We ran LDA on a neutral Ga vacancy defect (VGa) (site 3 of 4) in As8 Ga9 N1 [P31m] (36-atom simulation cell, with respect to the elemental phases) (remark: doubtful: it includes the strain energy of another functional's geometry) and found that its defect formation energy is 3.22 eV.

We ran r2SCAN on the (11-20) surface plane of C2 In1 Sc4 Sn1 [P-6m2] (6.6 Å thick film) and found that its mean distance to the nearest neighbour is 2.371 Å, its distance between the film's outermost nuclei is 4.842 Å and its shortest distance between two atoms is 2.125 Å.

When the (010) surface plane of Bi2 Cl2 Mg1 Mn1 S4 [C2/m] (7.7 Å thick film) is calculated with r2SCAN+rVV10 (remark: not the ground state), the electron affinity is 3.87 eV.

When the (101) surface plane of khatyrkite (Al2Cu) (9.4 Å thick film) is calculated with r2SCAN+D3(BJ), the computed band gap is 0.00 eV. In experiments on bulk Al2Cu (Al2Cu type, I4/mcm), the band gap is 0 eV (a metal, no gap).

We ran r2SCAN on a Te dopant on a Se site (TeSe) (site 1 of 6) in a sheet of Mo4 S4 Se6 W1 (on 1 of 12 sublattice sites) and found that its substitution energy is 0.78 eV.

When Al6 Nb1 Pt6 Ti3 [Pmm2] is calculated with PET-OMAD-S (machine-learned potential), the shear modulus (Hill average) is 75.85 GPa, the Young's modulus (Hill average) is 196.5 GPa, the highest zone-centre vibration of the computed cell is 362.3 cm⁻¹, the energy of mixing from Nb2Al3Pt3 and Ti2Al3Pt3 in the Pmmn structure is -10.04 meV/atom, the Poisson's ratio (Hill average) is 0.295 and the longitudinal speed of sound in a polycrystal is 4.929 km/s.

We ran HSE06 on As3 P2 Sb1 Y6 [Cm] and found that its computed band gap is 0.00 eV.

When Co1 Ni2 Rh1 Ru2 [Cm] is calculated with r2SCAN, the net moment is 0.79 μB/atom.

When Al4 Co6 Ga2 In1 Zn1 [C2/m] is calculated with r2SCAN, the mean distance from In to its 6 nearest neighbours is 2.536 Å and the mean distance from Zn to its 6 nearest neighbours is 2.431 Å.

We ran PET-OMat-S (machine-learned potential) on Sn4Cd2Te3S3 [Amm2] and found that its highest zone-centre vibration of the computed cell is 210.4 cm⁻¹.

We ran PBEsol on the (100) surface plane of Mg2 N2 Zn1 [C2/m] (18.5 Å thick film) and found that its ionization energy is 4.45 eV.

We ran r2SCAN on the (010) surface plane of Ba3 O6 W1 [C2/m] (6.1 Å thick film) and found that its ionization energy is 4.38 eV.

When In1 S3 Y4 [I4/mmm] is calculated with HSE06, the elastic Debye temperature is 360.9 K.

We ran revTPSS on neutral interstitial Zr (Zr_{i}) in Si3 Ti1 W1 Zr3 [P-6c2] (32-atom simulation cell, with respect to the elemental phases) (remark: doubtful: it includes the strain energy of another functional's geometry) and found that its defect formation energy is 3.64 eV.

When Ag6 Ca1 Y2 [P6/mmm] is calculated with r2SCAN+D3(BJ)-ATM, the density of states within about 0.4 eV of the Fermi level is 0.560 states/eV per atom.

We ran PBEsol on an I dopant on a Br site (IBr) in a sheet of Br2 F1 Y1 (on 1 of 18 sublattice sites) and found that its ionization energy is 7.08 eV.

When Co3 Fe1 Pd4 Pt1 [Cm] is calculated with HSE06, the net moment is 1.30 μB/atom.

When a neutral S-on-Se antisite defect (SSe) (next to 3 Cd and 1 Zn) in Cd3 S5 Se3 Zn5 [P1] (32-atom supercell) is calculated with HSE12s, the computed widest gap near the Fermi level is 2.407 eV and the computed gap between filled and empty levels is 2.407 eV.

We ran HISS on the (100) surface of BeCdSe2 [Pmn21] (7.8 Å film) and found that its electron affinity is 3.31 eV.

We ran N12 on Ir12Ni3Ru [Immm] and found that its density of states within about 0.4 eV of the Fermi level is 1.196 states/eV per atom.

We ran LDA on an ultrathin sheet of As1 Bi1 Se3 [R3m] (1 ML) and found that its computed smallest direct gap is 1.176 eV.

We ran PBEsol on a neutral W vacancy (next to 2 Nb and 6 W) in NbW5Mo2 [C2/m] (24-atom cell, from the pure elements) and found that its defect formation energy is 4.02 eV.

When the (100) surface plane of Ga1 Nb1 Zr1 [I4/mmm] (3.8 Å thick film) is calculated with HSE06 (remark: doubtful: it includes the strain energy of another functional's geometry), the surface energy is 2.18 J/m2.

When a neutral In vacancy (site 2 of 3) in In7AlP8 [Fmm2] (32-atom cell, from the pure elements) is calculated with HSE06 (remark: doubtful: it includes the strain energy of another functional's geometry), the defect formation energy is 5.53 eV.